With r²SCAN, we obtain for Cl substituting for I (site 1 of 4) in Rb2FeI4 (space group P21) (1 in 16) a cell length a of 7.825 Å, a cell length b of 8.186 Å, a c-axis length of 10.21 Å, a d_avg (doped site to nearest atom) of 2.280 Å and a relative variation of the volume per atom of -1.889 %.
Calculations on the point defect Fe_Mn in CrMnYSi2 (space group I-4m2) (1/5 substitution) with r²SCAN (remark: doubtful) yield a cell length a of 3.976 Å, a c-axis length of 10.50 Å, a mean dopant–neighbour distance over the 4 closest atoms of 2.361 Å and a relative variation of the volume per atom of -1.603 %.
With mBJ, we obtain for TaCu3SSe3 (space group R3m) a conduction-band effective mass of 1.22 m_0.
Calculations on the (110) surface of Mg2ScZn (space group P4mm) (13.3 Å film) with HSEsol yield a theoretical VBM–CBM gap of 0.00 eV.